{"compound": "beta-AgVO3", "space_group": "Cm", "method": "r2SCAN+rVV10", "crystallographic density D_x [g/cm3]": 5.62, "energy relative to competing phases [meV atom⁻¹]": -14, "crystal binding energy relative to isolated atoms [eV per atom]": 5.20, "measured": "AgVO3 (orthorhombic): density = 5200 kg/m³"}
{"compound": "W44Mo20O", "space_group": "Cm", "system": "nonmagnetic calculation", "method": "DFT (r2SCAN)", "crystallographic density D_x [g/cm3]": 16.30, "crystal binding energy relative to isolated atoms [eV per atom]": 7.17, "DOS at the Fermi level [per eV per atom]": 0.415}
{"compound": "AgZn2AlSe4", "space_group": "I-42m", "method": "r2SCAN+rVV10", "crystallographic density D_x [g/cm3]": 5.17, "energy relative to competing phases [meV atom⁻¹]": 10, "crystal binding energy relative to isolated atoms [eV per atom]": 3.39}
{"compound": "Zr2MoPd", "space_group": "Fm-3m", "method": "DFT (r2SCAN)", "crystallographic density D_x [g/cm3]": 8.71, "energy relative to competing phases [meV atom⁻¹]": 61, "crystal binding energy relative to isolated atoms [eV per atom]": 5.62, "DOS at the Fermi level [per eV per atom]": 0.43}
{"compound": "MnZrI6", "space_group": "P-31c", "method": "r2SCAN+rVV10", "crystallographic density D_x [g/cm3]": 5.03, "energy relative to competing phases [meV atom⁻¹]": -5, "crystal binding energy relative to isolated atoms [eV per atom]": 3.24}
{"compound": "Ga7BN8", "space_group": "Cm", "method": "DFT (r2SCAN)", "crystallographic density D_x [g/cm3]": 5.98, "energy relative to competing phases [meV atom⁻¹]": 136, "crystal binding energy relative to isolated atoms [eV per atom]": 4.63}
{"compound": "TiMn2B4", "space_group": "Immm", "method": "DFT (PBEsol)", "crystallographic density D_x [g/cm3]": 5.79, "energy relative to competing phases [meV atom⁻¹]": 43, "DOS at the Fermi level [per eV per atom]": 0.40}
{"compound": "Sc9Mg3O2", "space_group": "P-3m1", "method": "DFT (r2SCAN)", "crystallographic density D_x [g/cm3]": 3.05, "energy relative to competing phases [meV atom⁻¹]": 36, "crystal binding energy relative to isolated atoms [eV per atom]": 4.27, "DOS at the Fermi level [per eV per atom]": 0.84}
{"compound": "BaPd2In3", "space_group": "Cmcm", "method": "DFT (r2SCAN)", "crystallographic density D_x [g/cm3]": 7.96, "energy relative to competing phases [meV atom⁻¹]": 9, "crystal binding energy relative to isolated atoms [eV per atom]": 3.55, "DOS at the Fermi level [per eV per atom]": 0.50}
{"compound": "GdPtGa2", "space_group": "Cmcm", "method": "DFT (r2SCAN)", "crystallographic density D_x [g/cm3]": 10.97, "energy relative to competing phases [meV atom⁻¹]": -20, "crystal binding energy relative to isolated atoms [eV per atom]": 4.82, "DOS at the Fermi level [per eV per atom]": 0.35}
{"compound": "ordered AgGaTe1.5S0.5", "space_group": "C2", "method": "r2SCAN+rVV10", "crystallographic density D_x [g/cm3]": 5.79, "energy relative to competing phases [meV atom⁻¹]": 20, "crystal binding energy relative to isolated atoms [eV per atom]": 3.24}
{"compound": "ScCrGe2", "space_group": "Pbam", "method": "r2SCAN+rVV10", "crystallographic density D_x [g/cm3]": 6.08, "energy relative to competing phases [meV atom⁻¹]": -36, "crystal binding energy relative to isolated atoms [eV per atom]": 4.56, "DOS at the Fermi level [per eV per atom]": 0.34}
{"compound": "Ag16CdB15Se32", "space_group": "I-4", "method": "r2SCANh", "crystallographic density D_x [g/cm3]": 6.04, "energy relative to competing phases [meV atom⁻¹]": 65}
{"compound": "Sc5Se7", "space_group": "P-1", "method": "r2SCAN+rVV10", "crystallographic density D_x [g/cm3]": 4.67, "energy relative to competing phases [meV atom⁻¹]": 11, "crystal binding energy relative to isolated atoms [eV per atom]": 5.30, "DOS at the Fermi level [per eV per atom]": 0.27}
{"compound": "Nb4Ni2C", "space_group": "Fd-3m", "method": "DFT (r2SCAN)", "crystallographic density D_x [g/cm3]": 8.40, "energy relative to competing phases [meV atom⁻¹]": -20, "crystal binding energy relative to isolated atoms [eV per atom]": 6.49, "DOS at the Fermi level [per eV per atom]": 1.04}
{"compound": "Y3HfIr4", "space_group": "P4/mmm", "method": "DFT (r2SCAN)", "crystallographic density D_x [g/cm3]": 13.05, "energy relative to competing phases [meV atom⁻¹]": 3, "crystal binding energy relative to isolated atoms [eV per atom]": 6.81, "DOS at the Fermi level [per eV per atom]": 0.39}